gaseous AlH(SiH3)⁺, singlet, cation of: hydrido(silyl)aluminium
functional: ωB97X-D3(BJ)
Al-H distance (center to ligand): 1.560 Å
Al-Si distance: 2.444 Å
H-Al-Si angle: 180 degrees

sp²-bonded amorphous phase of BN, one Ne atom, at the diffusion-path bottleneck for a single cell, surrounding ring of 6 B and 6 N, nearest atom of the undisturbed glass 1.88 Å from the centre, closest gas–glass pair Ne–B at 2.17 Å
functional: r2SCAN on r2SCAN+rVV10 geometries
remark: not checked against measurements; the glass is a bond-switching model
barrier to permeation (highest point of the easiest path through the glass, relative to the free gas): 3.08 eV

surface reaction CCHCHCO_ads → CHCHC_ads + CO_ads over Ir(211)
functional: harmonic transition-state theory on r2SCAN+rVV10//rev-vdW-DF2
remark: the same calculation in rev-vdW-DF2 missed its lab check on barriers
log10 of the forward rate constant in s⁻¹ (200 °C): 12.0
log10 of the forward rate constant in s⁻¹ (300 °C): 12.3
log10 of the forward rate constant in s⁻¹ (400 °C): 12.5
log10 of the backward rate constant in s⁻¹ (300 °C, per site at unit coverages): -2.1

hydrogen-terminated silicon (111) with one Si-H bond per top-layer atom, etch step (*Si)3Si• + CCl4(g) → (*Si)3SiCl + CCl3(g) (the dangling bond taking Cl from CCl4), supercell cross-section 1.15 nm²
functional: HSE06-D3(BJ)//r2SCAN+rVV10
remark: its k-points omit Γ, so the gap may be too wide
calculated gap of the thin slab with its surface states (before the step): 1.49 eV
highest occupied level of the slab (before the step, relative to vacuum): -5.30 eV
lowest unoccupied level of the slab (before the step, relative to vacuum): -3.80 eV
calculated gap of the thin slab with its surface states (after the step, with any gaseous product gone): 1.85 eV
highest occupied level of the slab (after the step, with any gaseous product gone, relative to vacuum): -5.50 eV
lowest unoccupied level of the slab (after the step, with any gaseous product gone, relative to vacuum): -3.66 eV